{"compound": "La2 Rh2 Sn1", "space_group": "No. 15", "system": "(11-1)-oriented surface", "method": "DFT (r2SCAN)", "E_vac − E_F [eV]": 3.21}
{"compound": "TiGe", "space_group": "Pnma", "method": "DFT (r2SCAN)", "volume per atom [Å^3/atom]": 16.0}
{"compound": "La1 Mg1 O6 Sr1 Ta1", "space_group": "No. 7", "method": "DFT (r2SCAN)", "shear elastic modulus [GPa]": 83, "elastic modulus [GPa]": 210}
{"compound": "monoclinic K2AgF4", "method": "hybrid DFT (HSE06)", "calculated band gap E_g [eV]": 3.00}
{"compound": "Magnéli phase V5O9", "method": "PBE0", "remark": "the magnetic order is undecided", "maximum magnetic moment on an individual atom [μ_B]": 1.53, "magnetisation μ_0M [T]": 0.58, "ferromagnetic stabilization energy relative to the lowest competing magnetic order [meV per magnetic atom]": 0.0}
{"compound": "orthorhombic perovskite YScO3", "method": "DFT (r2SCAN)", "volume per atom [Å^3/atom]": 12.2}
{"compound": "C4 Nb3 Zr1", "space_group": "No. 166", "system": "compare: mixture", "method": "RPBE against the same mixture relaxed again", "RPBE reaction energy for formation from the competing phases [meV per atom]": 31}
{"compound": "Al4 P6 S18", "space_group": "No. 5", "method": "r2SCAN+rVV10", "net spin moment [Bohr magnetons per atom]": 0.00}
{"compound": "G-phase Ti6Ni7Al16", "method": "PBEsol+DMFT at 600 K with a fixed double counting", "smaller of the magnetic-ion shares of the valence and conduction band edge states in DMFT, taken as 0 when no gap exists or a wide band sets it [%]": 0.00}
{"compound": "KPtBi2", "space_group": "R3m", "system": "(10-17) surface", "method": "DFT (r2SCAN)", "remark": "perhaps lowered by a distortion", "specific surface energy [J/m²]": 0.43}
{"compound": "Cd2SnO4", "space_group": "Pbam", "method": "r2SCAN+rVV10", "shear elastic modulus [GPa]": 54, "elastic modulus [GPa]": 146}
{"compound": "GdTiO3", "space_group": "Pnma", "method": "DFT (r2SCAN)", "E_f [eV atom⁻¹]": -3.49}